ωB97M-V/SMD//B3LYP-D4 with no outer waters gives aqueous [B(OH)4]⁻ (tetrahedral, singlet) a highest occupied orbital eigenvalue εH of -10.084 eV, a LUMO energy level (E_LUMO, potentially a diffuse state) of 0.796 eV, an implicit solvation energy of -315.7 kJ/mol and a dipole moment in the center-of-mass frame of 0.01 D.
ωB97M-V/SMD//B3LYP-D4 with no outer waters gives aqueous [Ti(C2H3O2)(OH)3(H2O)] (distorted octahedral, singlet, ligand bound by 2 carboxyl O; ligand, in any protonation state: acetate) a highest occupied orbital eigenvalue εH of -11.030 eV, a LUMO energy level (E_LUMO, potentially a diffuse state) of 0.478 eV, an implicit solvation energy of -110.3 kJ/mol and a net dipole moment of 7.56 D.
ωB97M-V/SMD//B3LYP-D4 with no outer waters gives the aqueous [Co(C3H3N2)(H2O)5]²⁺ ion (octahedral, quintet, ligand bound by 1 ring N; ligand, in any protonation state: imidazole) (remark: a ligand is largely a radical, so the oxidation state is only formal) a highest occupied orbital eigenvalue εH of -9.936 eV, a LUMO energy level (E_LUMO, potentially a diffuse state) of -2.427 eV, an implicit solvation energy of -889.7 kJ/mol and a dipole moment in the center-of-mass frame of 11.37 D.
ωB97M-V/SMD//B3LYP-D4 with no outer waters gives the monocation [VOCl2(H2O)3]⁺ in water solution (geometry: distorted octahedral, multiplicity: 1) a highest occupied orbital eigenvalue εH of -11.089 eV, a LUMO energy level (E_LUMO, potentially a diffuse state) of -2.640 eV, an implicit solvation energy of -366.7 kJ/mol and a dipole moment in the center-of-mass frame of 14.87 D.
ωB97M-V/SMD//B3LYP-D4 with no outer waters gives [MgF(OH)(H2O)4](aq) (geometry: distorted octahedral, multiplicity: 1) a highest occupied orbital eigenvalue εH of -9.930 eV, a LUMO energy level (E_LUMO, potentially a diffuse state) of 0.539 eV, an implicit solvation energy of -181.1 kJ/mol and a net dipole moment of 8.52 D.
ωB97M-V/SMD//B3LYP-D4 with no outer waters predicts that [In(H2O)6]3+ in water (octahedral, spin multiplicity 1) has a highest occupied orbital eigenvalue εH of -13.050 eV, a LUMO energy level (E_LUMO, potentially a diffuse state) of -0.287 eV, an implicit solvation energy of -1974.4 kJ/mol and a dipole moment in the center-of-mass frame of 6.04 D.
ωB97M-V/SMD//B3LYP-D4 with no outer waters gives the aqueous [Bi(NH3)2(OH)(H2O)3]²⁺ ion (roughly octahedral, singlet) a highest occupied orbital eigenvalue εH of -10.584 eV, a LUMO energy level (E_LUMO, potentially a diffuse state) of 0.557 eV, an implicit solvation energy of -903.9 kJ/mol and a dipole moment in the center-of-mass frame of 8.10 D.
ωB97M-V/SMD//B3LYP-D4 with no outer waters gives [Co(C6H5N3)(H2O)5]3+ in water (octahedral, singlet, ligand bound by 1 ring N, protonated at ring N; ligand, in any protonation state: benzotriazole) a highest occupied orbital eigenvalue εH of -9.592 eV, a LUMO energy level (E_LUMO, potentially a diffuse state) of -1.526 eV, an implicit solvation energy of -1781.1 kJ/mol and a dipole moment in the center-of-mass frame of 18.45 D.
ωB97M-V/SMD//B3LYP-D4 with no outer waters predicts that aqueous [Ni(C3H4N2)2(H2O)4]²⁺ (octahedral, triplet, ligand bound by 2 ring N, protonated at ring N ×2; ligand, in any protonation state: imidazole) has a highest occupied orbital eigenvalue εH of -9.182 eV, a LUMO energy level (E_LUMO, potentially a diffuse state) of 0.516 eV, an implicit solvation energy of -760.2 kJ/mol and a dipole moment in the center-of-mass frame of 4.43 D.
ωB97M-V/SMD//B3LYP-D4 with no outer waters predicts that aqueous [Co(C5H8NO2)(H2O)4]⁺ (octahedral, quartet, ligand bound by 1 amine N and 1 carboxyl O; ligand, in any protonation state: L-prolinate) has a highest occupied orbital eigenvalue εH of -9.324 eV, a LUMO energy level (E_LUMO, potentially a diffuse state) of 0.517 eV, an implicit solvation energy of -414.2 kJ/mol and a dipole moment in the center-of-mass frame of 19.06 D.
ωB97M-V/SMD//B3LYP-D4 with no outer waters predicts that [In(C6H6NO6)(H2O)3](aq) (capped octahedral, singlet, ligand bound by 1 amine N and 3 carboxyl O; ligand, in any protonation state: nitrilotriacetate) has a highest occupied orbital eigenvalue εH of -9.846 eV, a LUMO energy level (E_LUMO, potentially a diffuse state) of 0.267 eV, an implicit solvation energy of -329.9 kJ/mol and a net dipole moment of 18.03 D.
ωB97M-V/SMD//B3LYP-D4 with no outer waters predicts that the monocation [Cd(C2H4NO2)(H2O)4]⁺ in water solution (octahedral, singlet, ligand bound by 1 amine N and 1 carboxyl O; ligand, in any protonation state: glycinate) has a highest occupied orbital eigenvalue εH of -9.904 eV, a LUMO energy level (E_LUMO, potentially a diffuse state) of 0.386 eV, an implicit solvation energy of -450.5 kJ/mol and a dipole moment in the center-of-mass frame of 20.94 D.